DFT results

Task: estimate the GGA-PBEsol result for a Cl atom occupying a S lattice site in Cu2S4SnZn in I-4 (with 12.5% chlorine).
Answer: lattice parameter along the a axis 5.423 Å, c 10.93 Å, mean distance between the dopant and its 4 nearest neighbours 2.590 Å and change in cell volume per atom 3.040 %

Q: What does GGA-PBE give for a Ta atom occupying a Pt lattice site in a sheet of PtTe2 (1 out of 12)?
A: The lattice parameter along the a axis is 3.990 Å, the vertical height h between the lowest and highest atoms is 3.438 Å, the mean distance between the dopant and its 6 nearest neighbours is 2.833 Å and the change in the in-plane area per atom is -1.480 %.

Task: estimate the GGA-PBE result for NbTaC in P3m1.
Answer: lattice parameter along the a axis 3.130 Å, c 4.976 Å, calculated density 11.25 g/cc, mean nearest-neighbour distance 2.195 Å and minimum interatomic distance 2.191 Å

Task: estimate the DFT-LDA result for NaCl-type AgI.
Answer: lattice parameter along the a axis 5.906 Å

Task: estimate the PBE+D3(BJ) result for an I atom occupying a Te lattice site in ordered PtSSe0.5Te0.5 in Pm (1 out of 4).
Answer: lattice parameter along the a axis 5.019 Å, lattice constant b 3.718 Å, c 6.481 Å, mean distance between the dopant and its 3 nearest neighbours 2.733 Å and change in cell volume per atom 1.425 %

Task: estimate the GGA-PBE result for V substituting for W in tetragonal WSi2 in I4/mmm (20% V).
Answer: lattice parameter along the a axis 3.215 Å, c 7.868 Å, mean distance between the dopant and its 10 nearest neighbours 2.590 Å and change in cell volume per atom -1.119 %

Task: estimate the GGA-PBE result for NbO5Ta in Pm.
Answer: lattice parameter along the a axis 3.867 Å, lattice constant b 3.881 Å and c 6.839 Å

Task: estimate the GGA-PBEsol result for a Ge atom occupying a Sb lattice site in CuK5Sb2 in R-3m (+1.2% biaxial strain in the (0001) plane (indexed on the ordered cell), 1 in 8).
Answer: lattice parameter along the a axis 5.961 Å, c 27.74 Å, mean dopant–nearest-neighbour distance 2.300 Å and change in cell volume per atom -0.194 %